First-principles data

PBEsol run on Al2 Mg1 Zn2 (I4/mmm, no. 139), (100) surface plane, thickness t = 9.7 Å (remark: doubtful) finished: density of states within about 0.2 eV of the Fermi level = 0.414 states/eV per atom
HSE06 run on Ag1 Au1 Zr2 (I4/mmm, no. 139), (100) surface plane, thickness t = 6.3 Å finished: work function = 3.79 eV
r²SCAN+SOC run on Al8 Co1 Sc2 (P4/mmm, no. 123), Nb substituting for Sc, 1 in every 8 substituted finished: density of states within about 0.4 eV of the Fermi level = 0.313 states/eV per atom
PBEsol run on As2 Ba9 Bi1 O3 (P-3m1, no. 164) finished: volume = 29.4 Å³ per atom